With rSCAN, we obtain for tetragonal CdLi (P4/mmm) (remark: doubtful: the cell and its end members may not have kept one structure) an alloy formation energy referenced to the Fm-3m phases of lithium and cadmium of -262.1 meV atom⁻¹.